Calculated properties

With GGA-PBEsol, we obtain for orthorhombic Zn3SeTe2 (No. 21) a cell volume per atom of 23 Å^3/atom.
With SevenNet-0 (machine-learned potential), we obtain for cubic Sc3Al (No. 221) a cell volume per atom of 22 Å^3/atom.